First-principles data

crystal, symmetry, system, functional, result
L12 PdCu3, -, "Nb dopant on a Cu site (Nb_Cu), 1 in 24", r2SCAN, length of lattice vector a 3.692 Å; average distance from the impurity site to the 12 nearest atoms 2.649 Å; ΔV/V (per-atom volumes) 1.674 %
TiSi3TaC5, P3m1, -, r2SCAN, length of lattice vector a 3.186 Å; lattice parameter c 13.28 Å
Ta5Nb2MoC8, "C2/m, no. 12", "W dopant on a Nb site (W_Nb), 1 in 4", r2SCAN, length of lattice vector a 10.88 Å; length of lattice vector b 6.293 Å; lattice parameter c 6.288 Å; average distance from the impurity site to the 6 nearest atoms 2.214 Å; ΔV/V (per-atom volumes) -0.529 %
Zr2Ti3C5, Immm, "Ta substituting for Ti (site 2 of 2), 1 in 15", r2SCAN, length of lattice vector a 3.175 Å; length of lattice vector b 4.518 Å; lattice parameter c 15.89 Å; average distance from the impurity site to the 6 nearest atoms 2.210 Å; ΔV/V (per-atom volumes) 0.320 %
ordered Sn0.5Ge0.5Se2, "P-42c, no. 112", -, HSE06, length of lattice vector a 6.029 Å; lattice parameter c 9.856 Å
Ca3Ag2Ge4, "C2/m, no. 12", "Sb dopant on a Ge site (Sb_Ge) (3-fold site), 1 in 12", r2SCAN, length of lattice vector a 11.26 Å; length of lattice vector b 4.348 Å; lattice parameter c 8.577 Å; average distance from the impurity site to the 3 nearest atoms 2.810 Å; ΔV/V (per-atom volumes) 1.633 %
Mo2Zn, "P-3m1, no. 164", -, r2SCAN, length of lattice vector a 4.437 Å; lattice parameter c 2.657 Å; density ρ 9.431 g cm⁻³; mean nearest-neighbour distance 2.656 Å; shortest nearest-neighbor distance 2.655 Å
Cd3HgS3Se, "Cm, no. 8", "In dopant on a Hg site (In_Hg), 1 in 4", r2SCAN, length of lattice vector a 15.60 Å; length of lattice vector b 4.235 Å; lattice parameter c 7.296 Å; average distance from the impurity site to the 4 nearest atoms 2.553 Å; ΔV/V (per-atom volumes) 0.995 %